amorphous In-Zn-O with In:Zn = 1:1, Zn atom (bonded to 4 O at 1.86 to 2.02 Å), undefected host, quenched structure no. 7
functional: LAK on r2SCAN geometries
remark: such values missed their lab check; a learned potential made the glass
quadrupole coupling C_Q of ⁶⁷Zn: 26.1 MHz

amorphous In-Zn-O with In:Zn = 1:5, Zn atom (bonded to 4 O; 3.65 Å from the defect) at interstitial H (charge +1; as a hydroxyl; nearest metals Zn at 2.3 Å, Zn at 2.4 Å, In at 2.5 Å, In at 2.7 Å and Zn at 2.9 Å)
functional: LAK on r2SCAN geometries
remark: such values missed their lab check; a learned potential made the glass
quadrupole coupling C_Q of ⁶⁷Zn: 13.3 MHz

amorphous In-Ga-Zn-O (In:Ga:Zn = 1:3:6), Zn atom (bonded to 4 O at 1.94 to 2.03 Å), undefected host, quenched structure no. 5
functional: LAK on r2SCAN geometries
remark: such values missed their lab check; a learned potential made the glass
quadrupole coupling C_Q of ⁶⁷Zn: -21.6 MHz

amorphous Ga-Zn-O with Ga:Zn = 1:2, Zn atom (bonded to 4 O; 2.89 Å from the defect) at interstitial H (charge -1; as H on metal; nearest metals Zn at 1.6 Å, Zn at 2.0 Å, Zn at 2.7 Å, Zn at 2.9 Å and Zn at 3.0 Å)
functional: LAK on r2SCAN geometries
remark: such values missed their lab check; a learned potential made the glass; usually not the lowest form at this charge; includes a lasting rearrangement of the glass
quadrupole coupling C_Q of ⁶⁷Zn: 23.2 MHz

amorphous In-Ga-Zn-O (In:Ga:Zn = 1:1:4), Zn atom (bonded to 4 O; 3.28 Å from the defect) at an O vacancy holding one H (charge +1; as H on metal; the missing O was bonded to 1 Ga and 2 Zn; nearest metals Ga at 1.8 Å, Zn at 2.1 Å, Zn at 2.8 Å, Zn at 3.2 Å and Zn at 3.3 Å)
functional: r²SCAN
remark: such values missed their lab check; a learned potential made the glass
quadrupole coupling C_Q of ⁶⁷Zn: -16.1 MHz
field-gradient asymmetry η: 0.81

amorphous In-Ga-Zn oxide (In:Ga:Zn = 5:1:3), Zn atom (bonded to 4 O; 2.51 Å from the defect) at interstitial H (charge -1; as a hydroxyl; nearest metals Zn at 2.4 Å, Zn at 2.5 Å, In at 2.7 Å, In at 3.0 Å and Zn at 3.1 Å)
functional: r²SCAN
remark: such values missed their lab check; a learned potential made the glass; it may ionize in a larger cell; metals trap two of the electrons, and in HSE06 such forms are almost never as stable as charge +1
quadrupole coupling C_Q of ⁶⁷Zn: 25.1 MHz
field-gradient asymmetry η: 0.09

amorphous In-Ga-Zn-O (In:Ga:Zn = 1:3:2), Zn atom (bonded to 4 O; 3.83 Å from the defect) at an O vacancy holding two H (charge 0; as two H on metals; the missing O was bonded to 1 Ga and 3 Zn; nearest metals Zn at 1.7 Å, Zn at 2.0 Å, Ga at 2.3 Å, Zn at 2.9 Å and Ga at 3.2 Å)
functional: r²SCAN
remark: such values missed their lab check; a learned potential made the glass
quadrupole coupling C_Q of ⁶⁷Zn: -15.2 MHz
field-gradient asymmetry η: 0.47

amorphous Ga-Zn-O with Ga:Zn = 5:1, Zn atom (bonded to 4 O; 3.57 Å from the defect) at an O vacancy holding two H (charge +2; as one H on metal and a hydroxyl; the missing O was bonded to 3 Ga; nearest metals Ga at 1.8 Å, Ga at 2.0 Å, Ga at 2.2 Å, Ga at 3.1 Å and Zn at 3.6 Å)
functional: HSE06 on r2SCAN geometries
remark: such values missed their lab check; a learned potential made the glass
quadrupole coupling C_Q of ⁶⁷Zn: -26.6 MHz

amorphous In-Zn-O with In:Zn = 1:3, Zn atom (with a share of the trapped electrons; neighbours O at 1.98, 2.03 and 2.08 Å; nearest metal Zn at 2.86 Å; 4.31 Å from the defect) at interstitial H (charge -1; as a hydroxyl; nearest metals In at 2.4 Å, In at 2.5 Å, Zn at 2.6 Å, Zn at 2.8 Å and In at 3.0 Å)
functional: HSE06 on r2SCAN geometries
remark: such values missed their lab check; a learned potential made the glass; it may ionize in a larger cell; metals trap two of the electrons, and in HSE06 such forms are almost never as stable as charge +1
quadrupole coupling C_Q of ⁶⁷Zn: 11.3 MHz
field-gradient asymmetry η: 0.46

amorphous In-Zn-O with In:Zn = 1:2, Zn atom (bonded to 4 O at 1.93 to 1.99 Å), undefected host, quenched structure no. 6
functional: LAK on r2SCAN geometries
remark: such values missed their lab check; a learned potential made the glass
quadrupole coupling C_Q of ⁶⁷Zn: 17.0 MHz

amorphous In-Zn oxide (In:Zn = 5:1), Zn atom (bonded to 4 O; 3.54 Å from the defect) at interstitial H (charge +1; as a hydroxyl; nearest metals Zn at 2.5 Å, In at 2.6 Å, In at 2.7 Å, In at 2.9 Å and In at 3.1 Å)
functional: r²SCAN
remark: such values missed their lab check; a learned potential made the glass
quadrupole coupling C_Q of ⁶⁷Zn: 19.3 MHz
field-gradient asymmetry η: 0.23

amorphous Ga-Zn-O with Ga:Zn = 2:1, Zn atom (bonded to 4 O; 3.84 Å from the defect) at an O vacancy holding one H (charge +1; as H on metal; the missing O was bonded to 2 Ga and 1 Zn; nearest metals Ga at 1.8 Å, Zn at 2.1 Å, Ga at 2.7 Å, Ga at 3.6 Å and Ga at 3.6 Å)
functional: HSE06 on r2SCAN geometries
remark: such values missed their lab check; a learned potential made the glass
quadrupole coupling C_Q of ⁶⁷Zn: 28.2 MHz

amorphous Ga-Zn-O with Ga:Zn = 1:5, Zn atom (bonded to 4 O at 1.95 to 2.09 Å) (the lower in coupling of 2 such), undefected host, quenched structure no. 6
functional: r2SCAN with semicore states
remark: such values missed their lab check; a learned potential made the glass
quadrupole coupling C_Q of ⁶⁷Zn: 36.6 MHz

amorphous InGaZnO4 of low density (5.53 g/cm³), Zn atom (bonded to 4 O; 3.34 Å from the defect) at interstitial H (charge -1; as H on metal; nearest metals Ga at 1.5 Å, Ga at 2.7 Å, Ga at 2.8 Å, Ga at 3.2 Å and Zn at 3.3 Å)
functional: HSE06 on r2SCAN geometries
remark: such values missed their lab check; a learned potential made the glass; usually not the lowest form at this charge; includes a lasting rearrangement of the glass
quadrupole coupling C_Q of ⁶⁷Zn: -20.8 MHz

amorphous In-Ga-Zn-O (In:Ga:Zn = 3:1:2), Zn atom (neighbours O at 1.88, 1.93, 1.99 and 2.11 Å; nearest metal Ga at 3.14 Å; 2.43 Å from the defect) at interstitial H (charge +1; as a hydroxyl; nearest metals Zn at 2.4 Å, In at 2.5 Å, Zn at 2.7 Å, In at 2.8 Å and Ga at 2.8 Å)
functional: r²SCAN
remark: such values missed their lab check; a learned potential made the glass
quadrupole coupling C_Q of ⁶⁷Zn: 24.5 MHz
field-gradient asymmetry η: 0.47

amorphous In-Ga-Zn-O (In:Ga:Zn = 3:1:1), Zn atom (bonded to 4 O at 1.92 to 2.02 Å), undefected host, quenched structure no. 6
functional: r2SCAN with semicore states
remark: such values missed their lab check; a learned potential made the glass
quadrupole coupling C_Q of ⁶⁷Zn: -14.3 MHz